Calculated properties

According to optB86b-vdW on r²SCAN geometries, lanthanum diffusion via vacancies in tungsten silicide (space group #139) (on Si's site, paired with a vacancy of Si) (remark: not checked against measurements; may not be converged with the cell's size) has a vacancy–solute binding energy, positive for attraction of 2.44 eV. According to PBEsol on r²SCAN geometries, germanium diffusion via vacancies in tantalum(IV) carbide (space group #225) (on C's site, paired with a vacancy of C) (remark: not checked against measurements) has a vacancy–solute binding energy, positive for attraction of 0.04 eV. According to optB86b-vdW on r²SCAN geometries, molybdenum diffusion via vacancies in nickel monosilicide (space group #62) (on Ni's site, paired with a vacancy of Ni, axes b < a < c) (remark: not checked against measurements) has a vacancy–solute binding energy, positive for attraction of 0.11 eV. At the DFT-r2SCAN level, iron diffusion via vacancies in copper dialuminide (space group #140) (on Al's site, paired with a vacancy of Al) (remark: not checked against measurements) shows a vacancy–solute binding energy, positive for attraction of 0.04 eV. According to PBEsol on r²SCAN geometries, palladium diffusion via vacancies in titanium(III) nitride (space group #225) (on N's site, paired with a vacancy of N) (remark: not checked against measurements) has a vacancy–solute binding energy, positive for attraction of 0.05 eV. According to optB86b-vdW on r²SCAN geometries, Ge migration by the vacancy mechanism in Al3Sc (space group Pm-3m) (on Al's site, paired with a vacancy of Al) (remark: not checked against measurements) has a vacancy–solute binding energy, positive for attraction of 0.24 eV. According to DFT-r2SCAN, ruthenium diffusion via vacancies in nickel monoaluminide (space group #221) (on Ni's site, paired with a vacancy of Ni) (remark: not checked against measurements) has a vacancy–solute binding energy, positive for attraction of 0.05 eV. At the optB86b-vdW on r²SCAN geometries level, Co migration by the vacancy mechanism in TaSi2 (space group P6222) (on Ta's site, paired with a vacancy of Ta) (remark: not checked against measurements) shows a vacancy–solute binding energy, positive for attraction of 0.17 eV. At the DFT-r2SCAN level, Cu migration by the vacancy mechanism in ZrB2 (space group P6/mmm) (on Zr's site, paired with a vacancy of Zr) (remark: not checked against measurements; may not be converged with the cell's size) shows a vacancy–solute binding energy, positive for attraction of -0.15 eV. According to PBEsol on r²SCAN geometries, gold diffusion via vacancies in hafnium(III) nitride (space group #225) (on Hf's site, paired with a vacancy of Hf) (remark: not checked against measurements) has a vacancy–solute binding energy, positive for attraction of 0.92 eV. At the DFT-r2SCAN level, Ti migration by the vacancy mechanism in RuAl (space group Pm-3m) (on Al's site, paired with a vacancy of Al) (remark: not checked against measurements; the vacancy wasn't relaxed in its final electronic state) shows a vacancy–solute binding energy, positive for attraction of 0.04 eV. According to DFT-r2SCAN, titanium-vacancy-assisted migration of titanium-site silver in Ti2CN (space group #141) (an ordered alloy) (remark: not checked against measurements; the host rearranges differently round the pair and the lone vacancy) has a vacancy–solute binding energy, positive for attraction of 0.87 eV. At the optB86b-vdW on r²SCAN geometries level, magnesium diffusion via vacancies in tungsten monocarbide (space group #187) (on W's site, paired with a vacancy of W) (remark: not checked against measurements; may not be converged with the cell's size) shows a vacancy–solute binding energy, positive for attraction of 0.66 eV. At the DFT-r2SCAN level, nickel diffusion via vacancies in titanium disilicide (space group #70) (on Ti's site, paired with a vacancy of Ti, axes a < b < c) (remark: not checked against measurements) shows a vacancy–solute binding energy, positive for attraction of 0.47 eV. At the DFT-r2SCAN level, nitrogen-vacancy-assisted migration of nitrogen-site ruthenium in TiAlN2 (space group #141) (an ordered alloy) (remark: not checked against measurements) shows a vacancy–solute binding energy, positive for attraction of 1.30 eV. According to optB86b-vdW on r²SCAN geometries, silicon diffusion via vacancies in zirconium(III) nitride (space group #225) (on Zr's site, paired with a vacancy of Zr) (remark: not checked against measurements) has a vacancy–solute binding energy, positive for attraction of 0.37 eV.